Computed values

Formula  Space group  Functional  Result
sodium yttrium hafnium selenide (Na3Y3HfSe8)  R-3m  r2SCAN+rVV10  ΔE_hull 14 meV per atom; atomisation energy per atom 4.87 eV/atom; density 4.85 g cm⁻³; SOC-corrected formation energy -1.889 eV/atom
PdAg8Au3  P2/m  r²SCAN  bare conduction-electron plasma energy Ep 7.26 eV; lowest principal unscreened plasma frequency 6.85 eV; plasmonic quality factor −ε1/ε2 at 633 nm 2.2; absorptance averaged over the solar spectrum in the opaque limit 19 %; T_vis of a 10 nm film 48 %; spectral extent of optical hyperbolicity 0.00 eV
rubidium barium iridium oxide (Rb2BaIrO5)  Immm  r²SCAN  electron effective mass along a 1.0 m_e; electron m* (∥ b) 8.1 m_e; electron effective mass me* along the c direction 26 m_e
francium molybdenum hydride (Fr3MoH8)  I-42m  r2SCAN shifted to the HSE06 gap  long-wavelength index of refraction 1.86; clamped-ion dielectric permittivity ε(∞) 3.45; n at 589 nm 1.90; Δn (long-wavelength limit) 0.006; Δn(589 nm) 0.012; Abbe value 23
C10H10Cl2CoN2O2  C2/c  HSE06  calculated minimum vertical gap between the valence and conduction bands 4.02 eV
HgInSeCl  P3m1  r2SCAN+rVV10  Hg 5d orbital occupancy per atom 10; Hg 5d-band center vs. VBM (occupied states) -4.48 eV; In 5s orbital occupancy per atom 1.0; In 5s-band center vs. VBM (occupied states) -6.71 eV; In 5p orbital occupancy per atom 1.5; Se 4p orbital occupancy per atom 4.5
RbEuBi  P4/nmm  HSE06  calculated minimum vertical gap between the valence and conduction bands 1.27 eV
copper nickel vanadium oxide (CuNiV4O12)  C2  r2SCAN+U  EFG Vzz (Cu) -21.7 ×10²¹ V/m²; electric field gradient asymmetry η at the copper nucleus 0.07; unsigned quadrupole coupling constant (QCC) of Cu 116 MHz; Cu NQR frequency ν_NQR (highest line) 57.8 MHz; EFG Vzz (Ni) 6.00 ×10²¹ V/m²; electric field gradient asymmetry η at the nickel nucleus 0.04